* amorphous SiO2 with 4.1 OH per nm², reaction [C2H3O2]* + Hf(MeCp)2Me2 → Me* + [C2H3O2]Hf(MeCp)2Me (Hf(MeCp)2Me2 = dimethylbis(methylcyclopentadienyl)hafnium) at a full inhibitor layer of acetic acid (bound by AcOH + OH* → C2H3O2* + H2O; 3.4 per nm²), less one molecule per cell,, 1.45 nm² cell, gas at 10 Pa: transition-state theory on optB88-vdW//r2SCAN+rVV10 (remark: not checked against measurements; from a constrained structure, not a true saddle; one patch of a glass that a learned potential made; the slab has a lower form; with estimated vibrations) log10 of net reaction events per site per second at 150 °C, disregarding competing reactions -6.3, log10 of net reaction events per site per second at 250 °C, disregarding competing reactions -5.7, log10 of net reaction events per site per second at 350 °C, disregarding competing reactions -5.3
* clean (0001) facet of Ru, reaction [C2H3O2]* + Ru(cymene)(chd) → [C2H3O2]Ru(cymene)* + chd (Ru(cymene)(chd) = (1,3-cyclohexadiene)(p-cymene)ruthenium) at a full inhibitor layer of acetic acid (bound by AcOH → C2H3O2* + ½ H2; 7.6 per nm²), supercell area 1.57 nm², p_gas = 10 Pa: transition-state theory on r2SCAN+rVV10 (remark: not checked against measurements; a spectator ligand has slipped on or left its metal; from a constrained structure, not a true saddle; the constraint may raise the top; with estimated vibrations) log10 of net reaction events per site per second at 150 °C, disregarding competing reactions -35.1, log10 of net reaction events per site per second at 250 °C, disregarding competing reactions -28.4, log10 of net reaction events per site per second at 350 °C, disregarding competing reactions -23.9
* wurtzite CoO(0001) with 5.7 bridging OH per nm² (a model of cobalt's native oxide), reaction Hf(NEtMe)4 → Hf(NEtMe)3* + NEtMe* (with further changes of bonds; Hf(NEtMe)4 = tetrakis(ethylmethylamido)hafnium), 1.40 nm² cell, gas at 10 Pa: transition-state theory on HSE06-D3(BJ)//r2SCAN+rVV10 (remark: r2SCAN+rVV10 missed its lab check on sticking probabilities; a higher saddle may lie on the way; includes a rearrangement of the surface; other bonds change too; the product can fall back, so it assumes a further step that takes 1 s; with estimated vibrations) log10 of net reaction events per site per second at 150 °C, disregarding competing reactions 3.4, log10 of net reaction events per site per second at 250 °C, disregarding competing reactions 3.5, log10 of net reaction events per site per second at 350 °C, disregarding competing reactions 0.6, log10 of net reaction events per site per second at 450 °C, disregarding competing reactions -2.2
* a-Si3N4 slab terminated by NH2 (4.3 nm⁻²) and NH (4.3 nm⁻²), reaction [C5H7O2]* + Hf(MeCp)2Me2 → Me* + [C5H7O2]Hf(MeCp)2Me (Hf(MeCp)2Me2 = dimethylbis(methylcyclopentadienyl)hafnium) at a full inhibitor layer of acetylacetone (enol) (bound by Hacac + NH2* → C5H7O2* + NH3; 3.4 per nm²), less one molecule per cell,, supercell area 1.16 nm², p_gas = 10 Pa: transition-state theory on r2SCAN+rVV10 (remark: not checked against measurements; from a constrained structure, not a true saddle; its edge-sharing tetrahedra may be unusually reactive; one patch of a glass that a learned potential made; the final products' energy is unknown; the slab has a lower form; with estimated vibrations) log10 of net reaction events per site per second at 150 °C, disregarding competing reactions -42.9, log10 of net reaction events per site per second at 250 °C, disregarding competing reactions -35.3, log10 of net reaction events per site per second at 350 °C, disregarding competing reactions -30.2
* amorphous HfO2 with 6.7 OH per nm², reaction MoCl5 → MoCl4* + Cl* at a full inhibitor layer of ethanol (bound by EtOH + OH* → C2H5O* + H2O; 5.9 per nm²), 1.19 nm² cell, gas at 10 Pa: transition-state theory on rev-vdW-DF2//r2SCAN+rVV10 (remark: not checked against measurements; a product has no bond to the surface, and might desorb; a surface atom is drawn up, over an unknown barrier; from a constrained structure, not a true saddle; one patch of a glass that a learned potential made; the product can fall back, so it assumes a further step that takes 1 s; with estimated vibrations) log10 of net reaction events per site per second at 250 °C, disregarding competing reactions -12.1, log10 of net reaction events per site per second at 400 °C, disregarding competing reactions -9.9, log10 of net reaction events per site per second at 550 °C, disregarding competing reactions -8.9
* clean (110) facet of W, reaction Ru(tmm)(CO)3 → C7H5O3Ru* + H* (by C-H scission; Ru(tmm)(CO)3 = tricarbonyl(trimethylenemethane)ruthenium) at a full inhibitor layer of butylphosphonic acid (bound by BuPO3H2 → PC4H10O3* + ½ H2; 5.4 per nm²), supercell area 1.48 nm², p_gas = 10 Pa: transition-state theory on optB88-vdW//r2SCAN+rVV10 (remark: not checked against measurements; from a constrained structure, not a true saddle; the final products' energy is unknown; the inhibitors move aside, over an unknown barrier; with estimated vibrations) log10 of net reaction events per site per second at 150 °C, disregarding competing reactions -56.7, log10 of net reaction events per site per second at 250 °C, disregarding competing reactions -46.5, log10 of net reaction events per site per second at 350 °C, disregarding competing reactions -39.6
* clean (110) facet of Mo, reaction [C6H5N]H* + Mo(NtBu)2(NMe2)2 → [C6H5N]Mo(NtBu)2(NMe2)* + HNMe2 (Mo(NtBu)2(NMe2)2 = bis(tert-butylimido)bis(dimethylamido)molybdenum) at a full inhibitor layer of aniline (bound by aniline → C6H6N* + ½ H2; 2.6 per nm²), supercell area 1.54 nm², p_gas = 10 Pa: transition-state theory on rev-vdW-DF2//r2SCAN+rVV10 (remark: not checked against measurements; from a constrained structure, not a true saddle; with estimated vibrations) log10 of net reaction events per site per second at 150 °C, disregarding competing reactions -16.5, log10 of net reaction events per site per second at 250 °C, disregarding competing reactions -14.6, log10 of net reaction events per site per second at 350 °C, disregarding competing reactions -13.2
* amorphous Al2O3 with 7.2 OH per 100 Å² of surface, reaction GeH4 → GeH3* + H* (with the H going to the surface's O), supercell area 1.11 nm², p_gas = 10 Pa: transition-state theory on rev-vdW-DF2//r2SCAN+rVV10 (remark: this method missed its lab check on sticking probabilities; includes a surface proton's move; one patch of a glass that a learned potential made; the product can fall back, so it assumes a further step that takes 1 s; the slab has a lower form; with estimated vibrations) log10 of net reaction events per site per second at 150 °C, disregarding competing reactions -13.9, log10 of net reaction events per site per second at 250 °C, disregarding competing reactions -13.5, log10 of net reaction events per site per second at 350 °C, disregarding competing reactions -13.2, log10 of net reaction events per site per second at 450 °C, disregarding competing reactions -12.9
* bare TiN(100) slab, reaction Mo(MeCp)(CO)2(NO) → Mo(MeCp)(CO)2* + NO* (Mo(MeCp)(CO)2(NO) = dicarbonyl(methylcyclopentadienyl)(nitrosyl)molybdenum), supercell area 1.16 nm², p_gas = 10 Pa: transition-state theory on optB88-vdW//r2SCAN+rVV10 (remark: r2SCAN+rVV10 missed its lab check on sticking probabilities; a structure isn't fully relaxed; the product can fall back, so it assumes a further step that takes 1 s; with estimated vibrations) log10 of net reaction events per site per second at 150 °C, disregarding competing reactions -11.6, log10 of net reaction events per site per second at 250 °C, disregarding competing reactions -9.3, log10 of net reaction events per site per second at 350 °C, disregarding competing reactions -7.8, log10 of net reaction events per site per second at 450 °C, disregarding competing reactions -6.7
* clean (111) facet of Cu, reaction Ta(NMe2)5 → Ta(NMe2)4* + NMe2* (Ta(NMe2)5 = pentakis(dimethylamido)tantalum) at a full inhibitor layer of acetic acid (bound by AcOH → C2H3O2* + ½ H2; 6.7 per nm²), supercell area 1.48 nm², p_gas = 10 Pa: transition-state theory on optB88-vdW//r2SCAN+rVV10 (remark: not checked against measurements; a product has no bond to the surface, and might desorb; a surface atom is drawn up, over an unknown barrier; from a constrained structure, not a true saddle; the inhibitors move aside, over an unknown barrier; the product can fall back, so it assumes a further step that takes 1 s; with estimated vibrations) log10 of net reaction events per site per second at 150 °C, disregarding competing reactions -28.7, log10 of net reaction events per site per second at 250 °C, disregarding competing reactions -26.1, log10 of net reaction events per site per second at 350 °C, disregarding competing reactions -24.3
* clean (0001) facet of Co, reaction [C5H14NSi]* + Hf(NMe2)4 → NMe2* + [C5H14NSi]Hf(NMe2)3* (Hf(NMe2)4 = tetrakis(dimethylamido)hafnium) at a full inhibitor layer of (dimethylamino)trimethylsilane (bound by SiMe3(NMe2) → SiC5H14N* + ½ H2; 2.0 per nm²), supercell area 1.47 nm², p_gas = 10 Pa: transition-state theory on r2SCAN+rVV10 (remark: not checked against measurements; a structure isn't fully relaxed; from a constrained structure, not a true saddle; the final products' energy is unknown; with estimated vibrations) log10 of net reaction events per site per second at 150 °C, disregarding competing reactions -24.0, log10 of net reaction events per site per second at 250 °C, disregarding competing reactions -20.5, log10 of net reaction events per site per second at 350 °C, disregarding competing reactions -18.0
* monoclinic ZrO2(-111), hydroxylated (4.5 bridging OH per nm²), reaction O-H* + butanal → O-(butanal·H)*, supercell area 1.33 nm², p_gas = 10 Pa: transition-state theory on optB88-vdW//r2SCAN+rVV10 (remark: r2SCAN+rVV10 missed its lab check on sticking probabilities; includes a rearrangement of the surface; the product can fall back, so it assumes a further step that takes 1 s) log10 of net reaction events per site per second at 150 °C, disregarding competing reactions -10.0, log10 of net reaction events per site per second at 250 °C, disregarding competing reactions -10.8, log10 of net reaction events per site per second at 350 °C, disregarding competing reactions -11.4, log10 of net reaction events per site per second at 450 °C, disregarding competing reactions -11.9